Q: What does DFT (PBEsol) give for Hf2ZrTiN4 in Cmmm?
A: The N(E) within ~0.4 eV of E_F is 0.354 states/eV per atom.

Task: estimate the DFT (PBE) result for the MoPt2-type VNi2(010) surface (8.9 Å film).
Answer: WF 4.51 eV

Task: estimate the DFT (LDA) result for In5PAs4 in R3m (remark: doubtful: it includes the strain energy of another functional's geometry).
Answer: formation enthalpy -0.20 eV atom⁻¹

Task: estimate the DFT (PBE) result for a neutral Cu-site vacancy in RuCu2Al6 in P-3m1 (36-atom cell).
Answer: N(E) within ~0.4 eV of E_F 0.374 states/eV per atom

Task: estimate the optB88-vdW result for the RuCuAl4(100) surface in I422 (11.9 Å film).
Answer: N(E) within ~0.2 eV of E_F 0.488 states/eV per atom

Task: estimate the DFT (r2SCAN) result for Ta6Ni16Si7 in Fm-3m (remark: doubtful: it includes the strain energy of another functional's geometry).
Answer: formation enthalpy -0.62 eV atom⁻¹

Task: estimate the DFT (PBEsol) result for NbHf2VO8 in C222 (remark: doubtful: the cell and its end members may not have kept one structure).
Answer: enthalpy of mixing ΔH_mix from the C222 end members NbHf3O8 and NbV3O8 -25.15 meV/atom

Q: What does DFT (r2SCAN) give for the TiW2CN2(11-20) surface in P-6m2 (5.7 Å film)?
A: The N(E) within ~0.2 eV of E_F is 0.636 states/eV per atom.

Q: What does PET-MAD-S 1.6 (machine-learned potential) give for AuSn3 in P4/mmm?
A: The cell volume per atom is 26.3 Å3/atom.

Task: estimate the rev-vdW-DF2 result for a sheet of SnSSe in C2/m (1 layer).
Answer: E_vac − E_CBM 5.41 eV

Task: estimate the HSE06@PBE result for the GaAlO3(11-20) surface in R3c (4.9 Å film).
Answer: E_vac − E_CBM 4.44 eV

Task: estimate the DFT (PBE) result for a neutral Sr vacancy in Sr2ZrSnO6 in I4/m (30-atom cell).
Answer: net spin magnetic moment per cell 1.997 Bohr magnetons and maximum atom-resolved spin moment 0.111 Bohr magnetons

Task: estimate the optB88-vdW result for an isolated sheet of Ge2Sb4SeTe7 in Cm (1 layer) (remark: doubtful).
Answer: E_vac − E_CBM 4.40 eV

Task: estimate the DFT (PBE) result for the MnFePtCo(110) surface in P4mm (6.1 Å film).
Answer: surface energy σ 1.85 J/m2

Task: estimate the DFT (PBEsol) result for Li2IrGa in F-43m.
Answer: N(E) within ~0.2 eV of E_F 0.287 states/eV per atom and mean magnitude of the group velocity on the Fermi surface 8.351 10⁵ m/s

Task: estimate the DFT (LDA) result for a neutral As vacancy (site 2 of 2) in Cu6Hg3As4S12 in R3 (25-atom cell, from the pure elements) (remark: doubtful: it includes the strain energy of another functional's geometry).
Answer: formation energy 1.88 eV

Task: estimate the DFT (LDA) result for Ga3P2N in Cmc21.
Answer: formation enthalpy -0.49 eV atom⁻¹

Q: What does DFT (PBE) give for substitutional N on the S site (next to 6 Ge) in a sheet of Sc2Ge2S5 (5% N)?
A: The WF is 6.53 eV.

Q: What does DFT (PBE) give for the YNbO4(001) surface in P2/c (10.5 Å film)?
A: The E_vac − E_CBM is 3.49 eV.

Q: What does PBE+D3(BJ) give for a sheet of GaSe in P-6m2 (3 layers)?
A: The E_vac − E_CBM is 4.04 eV.
Measurements on GaSe (phase not stated) find an electron affinity of 3.35 eV.

Task: estimate the DFT (PBE) result for neutral interstitial Si in Hf6AlSiC4 in P-6m2 (36-atom cell).
Answer: N(E) within ~0.4 eV of E_F 0.253 states/eV per atom

Task: estimate the DFT (PBEsol) result for the alpha-Co2Si(100) surface (9.6 Å film).
Answer: N(E) within ~0.2 eV of E_F 1.061 states/eV per atom, spin polarization around the Fermi energy -30.17 % and maximum atom-resolved spin moment 1.381 Bohr magnetons

Task: estimate the DFT (PBEsol) result for the CoNiCu(100) surface in C2/m (12.2 Å film).
Answer: N(E) within ~0.2 eV of E_F 1.110 states/eV per atom, spin polarization around the Fermi energy -68.81 % and maximum atom-resolved spin moment 1.825 Bohr magnetons

Q: What does DFT (PBEsol) give for a neutral N-site vacancy (site 3 of 4) in InGaAl2N4 in Pm (32-atom cell) (remark: doubtful: the moment doesn't fit the electron count, so bands are partly filled on this k-mesh)?
A: The net spin magnetic moment per cell is 0.818 Bohr magnetons and the maximum atom-resolved spin moment is 0.136 Bohr magnetons.